At the DFT-r2SCAN level, the c-BN(110)–MgEr interface shows an interface energy of 1.69 J m⁻².
According to DFT-r2SCAN, the zinc oxide (10-10)–Hf5Ge3 interface has an interface energy of -1.32 J m⁻².
At the DFT-r2SCAN level, the H-terminated diamond(111)–yttrium antimonide interface shows an interface energy of 0.35 J m⁻².
At the DFT-r2SCAN level, the aluminum nitride (000-1)–titanium trialuminide interface shows an interface energy of 1.78 J m⁻².